Calculated properties

When the removal of one surface atom as Ru(g) on I-covered Ru(10-10) at a coverage of 2.2 I atoms/nm², starting from the clean surface (lateral cell area of 0.92 nm²) is calculated with RPBE//r2SCAN+rVV10 (remark: not checked against measurements; an upper bound; its electronic state is in doubt; r2SCAN+rVV10's magnetism here may be an artefact), the removal energy at the easiest site found, with any ligands taken from the surface is 7.06 eV. When the removal of one surface atom as SiCl4(g) on Si(110)-H surface (one H on each top Si atom) at an adsorbed HCl coverage of 3.2 per nm² (lateral cell area of 1.25 nm²) is calculated with HSE06//r2SCAN+rVV10 (remark: not checked against measurements; a rebuilt layer, which a real surface needn't reach; an upper bound), the removal energy at the easiest site found, with any ligands taken from the surface is -0.03 eV. We ran r2SCAN+rVV10 on the removal of one surface atom as H2O(g) on α-quartz SiO2(10-10) with 7.6 vicinal silanols per nm², after adsorbing 1.5 HF per nm² (lateral cell area of 1.31 nm²) (remark: not checked against measurements; an upper bound) and found that its removal energy at the easiest site found, with any ligands taken from the surface is 0.65 eV. We ran r2SCAN+rVV10 on the removal of one surface atom as GeF(g) on H-terminated Ge(100)-(2×1), one H per dimer atom, after substituting F for 6.3 H per nm² (lateral cell area of 1.28 nm²) (remark: not checked against measurements; an upper bound) and found that its removal energy at the easiest site found, with any ligands taken from the surface is 4.34 eV. When the removal of one surface atom as Ga(g) on O adsorbed on clean GaAs(110), coverage 0.7 nm⁻² (lateral cell area of 1.35 nm²) is calculated with rev-vdW-DF2//r2SCAN+rVV10 (remark: not checked against measurements; a rebuilt layer, which a real surface needn't reach; an upper bound), the removal energy at the easiest site found, with any ligands taken from the surface is 4.71 eV. When the removal of one surface atom as PI3(g) on I adsorbed on clean InP(110), coverage 8.2 nm⁻² (lateral cell area of 1.47 nm²) is calculated with RPBE//r2SCAN+rVV10 (remark: not checked against measurements; a rebuilt layer, which a real surface needn't reach; an upper bound), the removal energy at the easiest site found, with any ligands taken from the surface is 1.38 eV. We ran r2SCAN+rVV10 on the removal of one surface atom as NbF3(g) on F-covered Nb(110) at a coverage of 6.5 F atoms/nm², starting from the clean surface (lateral cell area of 0.92 nm²) (remark: not checked against measurements; an upper bound) and found that its removal energy at the easiest site found, with any ligands taken from the surface is 8.00 eV. We ran HSE06//r2SCAN+rVV10 on the removal of one surface atom as SiF4(g) on initially bare 4H-SiC(11-20) after adsorption of 7.5 HF per nm² (lateral cell area of 1.07 nm²) (remark: not checked against measurements; an upper bound) and found that its removal energy at the easiest site found, with any ligands taken from the surface is 9.60 eV.